Simulation summary

a calculation of effective masses (r2SCAN on HSE06's structure, without spin-orbit coupling) predicts that TlYO2 (thallium yttrium oxide) [#194] has a mean hole mass of 0.81 mₑ, a density-of-states mass of the electrons of 2.92 mₑ, an electron mass in the lightest direction of 0.46 mₑ, an electron mass in the heaviest direction of 5.70 mₑ, an electrons' distance to the next band at their edge of 0.08 eV and a density-of-states mass of the holes of 1.27 mₑ.